* Mo((CH₃)₃CN)2(N(CH₃)₂)2/(CH₃)₂NNH₂ thermal ALD process for Mo on Mo(110), doses: 10 Pa for 2 s then 100 Pa for 10 s, with 5 s purges: a mean-field microkinetic model on r2SCAN+rVV10//rev-vdW-DF2 (worse than guessing on published processes) (remark: this model missed its lab check; the model has no sink for the precursor's carbon, so any that stays limits growth; saturation is unsure, as dense layers rebuild the surface; no growth of Mo, with solid C favoured; that may be false, as this functional puts deposition too far uphill) net Mo growth per cycle (100 °C) 0.00 atoms/nm², net Mo growth per cycle (200 °C) 0.00 atoms/nm², net Mo growth per cycle (300 °C) 0.00 atoms/nm², net Mo growth per cycle (400 °C) 0.00 atoms/nm²
* Mo₃Si film grown by thermal ALD from successive MoI₄, SiH₄ and H₂ exposures, in that order, on Si-terminated Mo₃Si(110), doses: 10 Pa for 2 s then 100 Pa for 10 s then 100 Pa for 10 s, with 5 s purges: a mean-field microkinetic model on rev-vdW-DF2 (worse than guessing on published processes) (remark: this model missed its lab check; growth from the precursor alone may be false; some by-products' volatility is assumed; by-products leave only because the model's crowding weakens their binding; self-limited growth, off the film's composition) net Mo growth per cycle (100 °C) 7.0 atoms/nm², net Si growth per cycle (100 °C) 14 atoms/nm²
* MoSi₂ film grown by thermal ALD from successive MoBr₄, SiH₄ and H₂ exposures, in that order, on Si-terminated tetragonal-phase MoSi₂(112), doses: 10 Pa for 2 s then 100 Pa for 10 s then 100 Pa for 10 s, with 5 s purges: a mean-field microkinetic model on optB88-vdW//rev-vdW-DF2 (worse than guessing on published processes) (remark: this model missed its lab check; growth from the precursor alone may be false; some by-products' volatility is assumed; saturation is unsure, as dense layers rebuild the surface; self-limited growth; the amount may depend on the film's assumed reach) net Mo growth per cycle (400 °C) 13 atoms/nm², net Si growth per cycle (400 °C) 27 atoms/nm²